Calculated properties

Within r2SCAN meta-GGA, tetragonal NaTlZn₂F₆ in P4/mmm is found to have a conduction-band density-of-states effective mass of 0.60 m_0, an effective DOS N_c (T = 300 K) of 1.2e+19 per cm³, an E_CB2 − E_CB1 of 1.75 eV, a m_h of 1.6 m_0, a valence band DOS mass of 4.5 m_0 and an effective density of states in the valence band at room temperature of 2.4e+20 per cm³.

Within r2SCAN+rVV10, Nd3Au3Sb4 in I-43d is found to have a minimum Au–Sb interatomic distance of 2.81 Å and a minimum Nd–Au interatomic distance of 3.07 Å.